| Crystal | Space group | System | Method | Remark | Result |
|---|---|---|---|---|---|
| rhombohedral Mo5WN6 | No. 155 | neutral W vacancy defect, 48-atom cell, from the pure elements | DFT (LDA) | doubtful: it includes the strain energy of another functional's geometry | formation energy -0.38 eV |
| rhombohedral Zr4LaSe8 | No. 166 | Ti-on-Zr substitution (site 2 of 2), 1 in 16 | DFT-r2SCAN | - | density of states within about 0.4 eV of the Fermi level 0.449 states/eV per atom |
| orthorhombic Ag2GeSSe2 (010) surface | No. 36 | 3.6 Å film | DFT-PBEsol | - | surface energy 0.24 J/m2 |
| monoclinic Ga4Ca (010) surface | No. 12 | 9.1 Å film | DFT-r2SCAN | - | mean distance to the nearest neighbour 2.627 Å; distance between the film's outermost nuclei 8.793 Å; shortest distance between two atoms 2.426 Å |
| tetragonal Al3Ni2Pd (110) surface | No. 123 | 8.2 Å film | MACE-MPA-0 (machine-learned potential) | - | surface energy 1.35 J/m2 |
| Al3Ag5 | - | (100) surface slab, about 9 Å thick ({103} on the underlying tetragonal axes) | HSE12 | - | density of states within about 0.2 eV of the Fermi level 0.262 states/eV per atom |
| Rb2RuCl4Br2 | I4/mmm | - | AM05 | - | net magnetic moment 0.22 μB/atom |
| hexagonal ordered Ba0.75Sr0.25 (11-20) surface | No. 187 | 8.6 Å film | DFT-HSE06 | doubtful | density of states within about 0.2 eV of the Fermi level 1.130 states/eV per atom |
| monoclinic Zr3C2O | No. 12 | - | DFT-PBEsol | - | density of states within about 0.4 eV of the Fermi level 0.273 states/eV per atom; shear modulus (Hill average) 151.4 GPa; Young's modulus (Hill average) 371.4 GPa; Poisson's ratio (Hill average) 0.226; longitudinal speed of sound in a polycrystal 7.839 km/s; transverse speed of sound in a polycrystal 4.663 km/s |
| Mo3S3Se2Te | P1 | neutral Mo vacancy (next to 2 S, 2 Se and 2 Te), 36-atom cell | r²SCAN+D3(BJ) | - | net spin moment of the cell 1.999 μB; largest spin moment on one atom 0.313 μB |
| hexagonal Al3IrCa3Si2 (10-10) surface | No. 189 | 5.9 Å film | rev-vdW-DF2 | doubtful: it includes the strain energy of another functional's geometry | surface energy 1.29 J/m2 |
| tetragonal In5RuLa | No. 123 | neutral In vacancy defect (12-fold site), 28-atom cell | DFT-r2SCAN | - | density of states within about 0.4 eV of the Fermi level 0.547 states/eV per atom |